tetragonal CuRh2Ti3 (P4/mmm) / LDA (VWN) / near-Fermi-level density of states (DOS, window half-width ≈ 0.4 eV): 1.172 states/eV per atom
trigonal Hf2SSe5Zr (P3m1) / DFT-LDA (remark: doubtful: it includes the strain energy of another functional's geometry) / E_form: -1.38 eV atom⁻¹
tetragonal AgGaMn2Te4 (I-42m), at the lattice parameters of AgMn2InTe4 / r²SCAN / magnetic moment: 0.00 μB/atom
Zr5NbC2N4 (Amm2) / HSEsol / near-Fermi-level density of states (DOS, window half-width ≈ 0.4 eV): 0.423 states/eV per atom
hexagonal PRbZn (P-6m2), at the lattice parameters of KZnP / HSE / calculated band gap Eg: 1.74 eV
cubic Li3S4Ta (P-43m) / r²SCAN / average volume per atom: 27.8 Å^3/atom
triclinic GeO4Pb2 (P1) / r²SCAN+rVV10 / average volume per atom: 16.1 Å^3/atom
rhombohedral HgMg4S2Se3 (R3m), [11-20], [0001] shear strain component = +1.2% / BEEF-vdW / total energy per atom referenced to zero strain: 0.168 meV per atom / shear stress σs: 0.172 GPa
triclinic MgPSb3Si2Zn (P1), +0.8% uniaxial deformation along [001] / r²SCAN / total energy per atom referenced to zero strain: 0.448 meV per atom / tension-positive uniaxial stress: 0.681 GPa
W2MnRu (Fm-3m) / revTPSS / E_form: 0.26 eV atom⁻¹
orthorhombic BiBrZn (Cmcm) / HSE06+D3(BJ) / bulk modulus B: 25 GPa
B4 MgSe / r²SCAN (remark: without LO-TO splitting) / maximum zone-center phonon frequency (no LO-TO splitting): 300 cm-1